PBEsol run on TaBiPb₂O₆ [P4/mmm] finished: ΔHf = -1.56 eV/atom
PBEsol run on InAg [P6̄m2] finished: ΔHf = 0.01 eV/atom
PBE+U run on BiSnFe₂O₆ [R3] finished: ΔHf = -1.72 eV/atom
SCAN run on CuNiCo₂ [I4/mmm] finished: ΔHf = 0.08 eV/atom
r²SCAN run on ordered Cd₀.₂Zn₀.₈Se [I4̄m2] (remark: doubtful: it includes the strain energy of another functional's geometry) finished: ΔHf = -0.82 eV/atom
PBE+D3(BJ) run on ordered Ga₀.₅Al₀.₅N [F4̄3m] (remark: doubtful: it includes the strain energy of another functional's geometry) finished: ΔHf = -0.94 eV/atom
PBEsol run on barium metasilicate (BaSiO₃) [Amm2] finished: ΔHf = -2.78 eV/atom [experiment: BaSiO3 (P212121): formation enthalpy = -1623.6 kJ/mol (298 K)]
rSCAN run on Ni₄GePt [P6̄m2] (remark: doubtful: it includes the strain energy of another functional's geometry) finished: ΔHf = -0.05 eV/atom
r²SCAN run on AgLi₅Cl₆ [C2/m] (remark: doubtful: it includes the strain energy of another functional's geometry) finished: ΔHf = -1.79 eV/atom
PBE run on TiSSe, freestanding sheet finished: ΔHf = -1.08 eV/atom
r2SCAN+D3(BJ) run on GeSSe [P3m1] (remark: doubtful: it includes the strain energy of another functional's geometry) finished: ΔHf = -0.25 eV/atom
r2SCAN+rVV10 run on TaInLaKO₆ [P4mm] (remark: doubtful: it includes the strain energy of another functional's geometry) finished: ΔHf = -2.89 eV/atom
MS2 run on Sn2SSeTe2 [P3m1] (remark: doubtful: it includes the strain energy of another functional's geometry) finished: ΔHf = -0.21 eV/atom
PET-OMat-S+D3(BJ) (machine-learned potential) run on B₂NP [Amm2] finished: ΔHf = -0.23 eV/atom
PBEsol run on LiCo2Sn [Fm-3m] finished: ΔHf = -0.04 eV/atom
SevenNet-l3i5 (machine-learned potential) run on TlPbBr3 [Pm-3m] finished: ΔHf = -0.92 eV/atom
r²SCAN run on PtSrGe₃ [I4mm] (remark: doubtful: it includes the strain energy of another functional's geometry) finished: ΔHf = -0.65 eV/atom
MACE-MPA-0 (machine-learned potential) run on CdPbS₂ [P4/mmm] finished: ΔHf = -0.46 eV/atom
PBE run on VTaN₂ [P6̄m2] finished: ΔHf = -1.11 eV/atom
PBE run on Zr₂PbCaO₆ [I4̄2m] (remark: doubtful: it includes the strain energy of another functional's geometry) finished: ΔHf = -2.85 eV/atom
SCAN run on ordered In₀.₂₅Al₀.₇₅As₀.₂₅Sb₀.₇₅ [Cm] (remark: doubtful: it includes the strain energy of another functional's geometry) finished: ΔHf = -0.26 eV/atom
LDA run on InBN₂ [P6̄m2] finished: ΔHf = 0.81 eV/atom
PBE+D3(BJ) run on WTiS2Te2 [P-6m2] finished: ΔHf = -0.66 eV/atom
PBEsol run on ordered W₀.₅Mo₀.₅ [I4₁/amd] finished: ΔHf = 0.00 eV/atom
SevenNet-0 (machine-learned potential) run on InB₂N₃ [Fmm2] (remark: doubtful: it includes the strain energy of another functional's geometry) finished: ΔHf = -0.58 eV/atom
MACE-MPA-0 (machine-learned potential) run on Pb₄Au [Ccce] finished: ΔHf = -0.03 eV/atom
PBEsol run on CoCu [P-6m2] finished: ΔHf = 0.16 eV/atom
r²SCAN run on Hf₂CaSnO₆ [Amm2] finished: ΔHf = -3.09 eV/atom
PBE run on Ga₆WHf [C2/m] finished: ΔHf = -0.14 eV/atom
r²SCAN run on Ga₄Ru₃ [C2/m] (remark: doubtful: it includes the strain energy of another functional's geometry) finished: ΔHf = -0.06 eV/atom
rev-vdW-DF2 run on ordered GaSe₀.₂₅S₀.₇₅ [P3̄m1], P-3m1 order with 0% unlike pairs (remark: doubtful: it includes the strain energy of another functional's geometry) finished: ΔHf = -0.73 eV/atom
rSCAN run on CoAg [P3m1], spins ferromagnetic (remark: doubtful: it includes the strain energy of another functional's geometry) finished: ΔHf = 0.27 eV/atom